Simulation summary

- TaGe2 (space group P3_212, trigonal), point defect Co_Ge, 1/18 substitution: r2SCAN meta-GGA energy of substitution 0.50 eV
- ordered CdS0.25Se0.75 (space group Pm, monoclinic), point defect V_Se⁰ (site 2 of 6), 32-atom supercell: HSE06 hybrid DFT mean outward relaxation of the nearest neighbours around the defect -0.262 Å, maximum host-atom displacement 0.743 Å
- HfZrTi2As2 (space group Cmcm, orthorhombic): r2SCAN meta-GGA calculated density 8.166 g/cm3, average nearest-neighbor distance 2.703 Å, lattice parameter a 5.322 Å, lattice parameter b 14.80 Å, length of lattice vector c 5.322 Å, average bond length from Zr to its 5 closest atoms 2.774 Å
- (10-10)-oriented SrAgCu2Sb2 surface (space group P-3m1, trigonal), film thickness 7.6 Å: SOGGA electron work function 4.50 eV